Crystal; Space group; System; Method; E_vac − E_VBM [eV]
RbYS2; R-3m; (11-20) surface, 8.2 Å film; PBE; 4.49
GeSiO4; C2221; (110) surface, 15.0 Å film; PBEsol; 8.29